Simulation summary

Calculations on hexagonal RbCdBr3 (P6_3/mmc) with HSE06 yield a volume per atom of 35.2 Å³/atom.

With r2SCAN+rVV10, we obtain for monoclinic Ni2ZrTe3 (P2_1/m) a volume per atom of 23.9 Å³/atom.